First-principles data

- Ir5Mo4V(110) slab (P4/mmm), slab thickness = 5.8 Å: r2SCAN meta-GGA surface formation energy 3.4 J/m2
- Al4NiRh2Ru(110) slab (P4mm), slab thickness = 10.5 Å: HSE06 hybrid DFT (remark: doubtful: it includes the strain energy of another functional's geometry) surface formation energy 2.2 J/m2
- Al3NiTa2(10-10) slab (P63/mmc), slab thickness = 8.8 Å: DFT-LDA (remark: doubtful: it includes the strain energy of another functional's geometry) surface formation energy 2.6 J/m2
- Cu2Au5(110) slab (C2/c), slab thickness = 8.9 Å: GAM (remark: doubtful: it includes the strain energy of another functional's geometry) surface formation energy 0.7 J/m2
- Pd8NbTi2(001) slab (C2/m), slab thickness = 12.0 Å: GGA-PBEsol surface formation energy 2.0 J/m2
- Co3FeGe(010) slab (Cmcm), slab thickness = 14.1 Å: r2SCAN meta-GGA surface formation energy 2.9 J/m2
- CaO3(100) slab (Aea2), slab thickness = 11.3 Å: GGA-PBEsol surface formation energy 0.6 J/m2
- LiCl (lithium chloride) (P42/mnm), (001)-oriented surface, slab thickness = 11.8 Å: DFT-LDA (remark: doubtful: it includes the strain energy of another functional's geometry) surface formation energy 0.3 J/m2